First-principles data

PbBrCl3 (P21/m) by a fit to the RPA's screening (on r2SCAN's bands) => range-separation parameter μ 1.19 Å⁻¹
CuScSeS (C2/m) by HSE06 hybrid DFT => net magnetic moment μ 0.00 Bohr magnetons per atom
KNbN2 (I-42d) by r2SCAN meta-GGA => mass per unit volume 3.63 g/cm^3, energy relative to the most stable decomposition products 7 meV/atom, energy of cohesion 5.21 eV per atom
tellurium dioxide (P3221) by r2SCAN meta-GGA => net magnetic moment μ 0.00 Bohr magnetons per atom